Simulation summary

Within r2SCAN (Freysoldt), 3-fold coordinated V_O in polar-phase HfO2 for Δμ(O) = −4.5 eV (remark: Fermi level 2 eV below the conduction edge) is found to have a ΔE_f of 1.93 eV.